## dimerized Si(100)-(2×1) surface saturated with one H atom per dimer atom, reaction Hf(MeCp)2Me2 → Hf(MeCp)2Me* + Me* (opening one of the surface's Si-Si bonds; Hf(MeCp)2Me2 = dimethylbis(methylcyclopentadienyl)hafnium), 1.18 nm² cell, gas at 10 Pa
transition-state theory on rev-vdW-DF2//r²SCAN+rVV10 results
remark: this method missed its lab check on sticking probabilities; a lower path may exist; a structure isn't fully relaxed; crowded by its periodic images; the product can fall back, so it assumes a further step that takes 1 s; with estimated vibrations
log10 of net reaction events per site per second at 150 °C, disregarding competing reactions: -17.1
log10 of net reaction events per site per second at 250 °C, disregarding competing reactions: -14.2
log10 of net reaction events per site per second at 350 °C, disregarding competing reactions: -13.1
log10 of net reaction events per site per second at 450 °C, disregarding competing reactions: -13.3

## vacuum-separated Hf0.5Zr0.5O2 (010) slab containing 4 cation planes and constructed from the nonpolar orthorhombic structure (space group Pbcn), indexed on a 4.9 × 5.7 × 5.2 Å cell, Hf and Zr in alternate planes, bare
r²SCAN+rVV10 results
remark: not checked against measurements
surface energy per unit area (mean of both faces): 1.59 J/m^2
ΔE vs. bulk monoclinic (P21/c): 771.3 meV per cation
parent bulk phase energy with the monoclinic (P21/c) bulk set to zero: 131.9 meV per cation
abs(E_vac(top face) − E_vac(bottom face)): 0.17 eV

## amorphous InGaZnO4 of low density (5.53 g/cm³), O vacancy (charge +1; the missing O was bonded to 2 Ga and 3 Zn; nearest metals Ga at 1.6 Å, Zn at 2.3 Å, Zn at 2.4 Å, Ga at 2.4 Å and Zn at 2.4 Å)
LAK on r²SCAN geometries results
remark: not checked against measurements; a learned potential made the glass; this form is never the stable one in HSE06
rms EPR linewidth ΔB_rms (whole pattern, In, Ga and H hyperfine structure): 70.0 mT
standard deviation σ of the entire In, Ga and H hyperfine pattern in ESR after removing the nucleus with the largest contribution: 14.0 mT
fractional spin participation ratio in a supercell of approximately 170 atoms: 0.046

## interstitial O near the interface of amorphous HfO2 on amorphous In3GaZn2O8, 1.8 Å into the amorphous In3GaZn2O8 from interface 1, bonded to 1 Hf + 1 O at charge +2, bonded to 1 Hf + 2 Zn at charge -2
TASK results
remark: one site in one model; shallow levels aren't counted; its depth differs with its charge
q(E_F = E_VBM), a-In3GaZn2O8: 0.00 e
charge state of lowest formation energy at the conduction band minimum of amorphous In3GaZn2O8: -2 e

## orthorhombic Si2N2O (disilicon dinitride oxide) (space group Cmc2_1), vacancy–hydrogen defect pair (V_O–H_i), charge +1, Cs symmetry, local vibrational mode: the 2nd highest of 2, a bend or wag of H across its bonds to Si and Si, in a phonon gap
RPBE at r²SCAN's lattice results
remark: its lab check passed, but had no case like this; the H fills the vacancy
harmonic vibrational frequency: 805 1/cm

## InCl3 adsorbed on the α-cristobalite SiO2 (101) surface (4.9 single silanols nm⁻²), coverage 0.61 per nm², intact
r²SCAN+rVV10 results
sum of the net atomic Bader charges over the adsorbate: -0.04 e
ΔE_vac on adsorption: 0.39 eV

## CN overlayer on the Si-terminated (011) face of PtSi (b < a < c axis setting), 1.58 nm² cell
RPBE//rev-vdW-DF2 results
remark: not checked against measurements; the surface itself rearranges
adsorbate formation energy, averaged over all adsorbates at 5.7/nm², with respect to CH4(g), NH3(g) and H2(g): 2.83 eV
adsorbate formation energy, averaged over all adsorbates at 6.3/nm², with respect to CH4(g), NH3(g) and H2(g): 2.95 eV

## β-trisilicon tetranitride, phosphorus–vacancy defect pair (P_Si–V_N), in its lowest form at each charge
DFT-HSE06 results
remark: the supercell may bias an open shell's anisotropy; its two charges lie on unlike sites or axes; not checked against measurements
defect level E(0/-3) − E_v, hydrostatic strain with ΔV/V₀ = -1.5%: 4.330 eV
defect level E(0/-3) − E_v, hydrostatic strain with ΔV/V₀ = +1.5%: 4.126 eV
CTL (0/-3) referenced to the valence band edge, -2% in-plane biaxial strain on (001): 4.412 eV
CTL (0/-3) referenced to the valence band edge, +2% in-plane biaxial strain on (001): 4.038 eV
thermodynamic transition level (0/-3) relative to the valence band maximum, uniaxial stress along [100] giving -1% strain, energetically preferred orientation: 4.244 eV
thermodynamic transition level (0/-3) relative to the valence band maximum, uniaxial stress along [100] giving +1% strain, energetically preferred orientation: 4.199 eV

## 2H-MoS2 (space group P63/mmc), C on S's site next to N on S's site, 2H polytype, at the measured lattice, charge -1, atom: Mo with 1 C at 2.02 Å, 1 N at 2.04 Å and 4 S at 2.38 to 2.39 Å, 2.0 Å from the defect
HSE06 ΔSCF on r²SCAN geometries results
remark: such values missed their lab check, which had only other elements
Mo 3d core-level shift (CLS) referenced to the ideal bulk crystal: -0.57 eV

## an isolated pair of neutral Rb and W atoms, lowest electronic state found, relative to the separate atoms
scalar-relativistic CCSD(T) results
remark: not checked against measurements; lacks spin-orbit coupling, which matters here
pair potential V(r) at r = 1.8 Å: 8.834 eV
pair potential V(r) at r = 2 Å: 3.861 eV
pair potential V(r) at r = 2.2 Å: 1.542 eV

## the gas-phase dissociative electron attachment e⁻ + P(CF3) → P⁻ + CF3
r²SCAN-D4//ωB97X-D3(BJ) results
remark: not checked against measurements
thermodynamic threshold (T = 0 K): 1.79 eV

## gas-phase abstraction Ni(tmeda)Cl2 + H → Ni(CH3N(CH2)CH2CH2N(CH3)CH3)Cl2 + H2, tmeda: tetramethylethylenediamine
PBE0-D3(BJ)//ωB97X-D3(BJ) results
remark: the same calculation in ωB97M-V missed its lab check on transition metals' reaction enthalpies; spin-contaminated
enthalpy change from reactants to products at 298 K: -83.8 kJ mol⁻¹

## Rh(111) with 1.0 Cl per nm² on its terrace, etch step *Rh + *Cl → RhCl(g) (the Rh is an adatom, and takes Cl from the terrace), 0.99 nm² cell
transition-state theory on rev-vdW-DF2//r²SCAN+rVV10 results
remark: not checked against measurements; its electronic state is in doubt; r2SCAN+rVV10's magnetism here may be an artefact; the products lie above the transition state
log10 of the rate constant for crossing the barrier (in s⁻¹) at 25 °C: 8.9
log10 of the rate constant for crossing the barrier (in s⁻¹) at 250 °C: 10.7
log10 of the rate constant for crossing the barrier (in s⁻¹) at 600 °C: 11.6

## the reaction Al(CH3)3* + TaBr5* → Al(CH3)3Br* + TaBr4* on Al-terminated Al3Ta(110)
r²SCAN+rVV10//rev-vdW-DF2 results
remark: this method puts whole depositions too far uphill
ΔE_rxn (species adsorbed separately): -0.41 eV

## wurtzite GaN (space group P63mc), vacancy of Ga next to interstitial H, charge +1, spin 3/2, about Cs symmetry, nucleus: Ga with 4 N at 1.93 to 1.95 Å, 1.95 Å from the atom with the most spin, mean of 2 alike
PBEsol on HSE06 geometries results
remark: a state with opposed spins is lower; the ground state is unsure
nuclear quadrupole coupling constant (NQCC) of gallium-69: 8.01 MHz
Voronoi spin population of the atom: 0.001 electrons

## unmodified (-111) face of monoclinic-phase ZrO2, etch step *ZrBr + HBr(g) → *ZrBr-Br + H (on 1 O) (HBr splitting its H-Br bond; once the site has reacted with 1 HBr), 1.33 nm² cell
HSE06-D3(BJ)//r²SCAN+rVV10 results
remark: not checked against measurements; a barrierless path may exist; a higher saddle may lie on the way; the saddle covers only a later part of the step
energy barrier referenced to an intermediate: 0.35 eV
relative energy of the transition state, with the separated reactants as zero: -0.52 eV